| Crystal | Symmetry | Method | Result |
|---|---|---|---|
| Li5Pd6Ge | No. 65 | r2SCAN meta-GGA | electrons per atom (filled shells, Pd 4d) 9.5; band centre from the Fermi level (filled shells, Pd 4d) -2.84 eV; electrons per atom (filled shells, Ge 4s) 1.4; band centre from the Fermi level (filled shells, Ge 4s) -9.33 eV; electrons per atom (filled shells, Ge 4p) 2.8; band centre from the Fermi level (filled shells, Ge 4p) -4.18 eV |
| Cs2Pd2Au | No. 166 | r2SCAN+rVV10 | volume 40.0 Å³ per atom |
| Sr3PdAs4 | No. 71 | r2SCAN+rVV10 | unscreened plasma energy of free electrons 1.68 eV; least unscreened plasma energy over polarisations 1.00 eV; lowest plasmon 12.92 eV; sunlight absorbed by an opaque piece 67 %; daylight through a 10 nm film 46 %; width of hyperbolic range 0.03 eV |
| SrPdGaSi2 | I-4m2 | r2SCAN meta-GGA | colour CIELAB (L*) 75; colour CIELAB (a*) -1; colour CIELAB (b*) -2; colour CIELAB (C*) 2 |
| MgZnAl4 | Cmc21 | r2SCAN meta-GGA | elastic constant (C44) 34.9 GPa; elastic constant (C55) 39.8 GPa; elastic constant (C66) 32.5 GPa |
| Pd15PtCu4 | P4/mmm | r2SCAN meta-GGA | energy of formation -0.05 eV per atom |
| K3LiIr2O9 | No. 194 | r2SCAN meta-GGA | states at Fermi level with spin-orbit coupling 0.44 per eV per atom; cohesive energy with spin-orbit coupling 4.09 eV/atom |
| SrHfP2 | R3m | r2SCAN meta-GGA | quadrupole coupling size (Hf) 453 MHz; highest NQR line (Hf) 97.0 MHz |
| Zr4C2O | No. 12 | r2SCAN meta-GGA | energy of formation -1.43 eV per atom |
| Pd3Pt2Sb | Cmmm | r2SCAN meta-GGA | resistivity times mean free path along worst axis 12.8 ×10⁻¹⁶ Ω m² |
| Ta5Nb6W | Immm | r2SCAN meta-GGA | mean Bader basin volume (Ta) 18.6 Å³; mean Bader basin volume (Nb) 16.7 Å³; mean Bader basin volume (W) 20.9 Å³ |
| xenotime-type DyAsO4 | - | r2SCAN meta-GGA | mean Bader basin volume (Dy) 12.7 Å³; mean Bader basin volume (As) 7.6 Å³; mean Bader basin volume (O) 14.5 Å³ |
| Na2RhF8 | No. 12 | r2SCAN meta-GGA | net moment 0.00 μB per atom |
| Hf2CP | No. 194 | r2SCAN meta-GGA | field gradient Vzz (P) -0.23 ×10²¹ V/m²; field gradient's asymmetry (P) 0.00 |
| CoAuSb2 | No. 164 | r2SCAN meta-GGA | shear modulus 29.5 GPa; Young's modulus 80.3 GPa; Poisson ratio 0.36; density 10.4 g/cm³; hydrostatic bulk modulus 97.0 GPa; universal anisotropy index 1.8 |
| La6CoRuSn2 | No. 139 | r2SCAN meta-GGA | wavelength (dip in reflectance) 490 nm; reflectance (dip in reflectance) 44 % |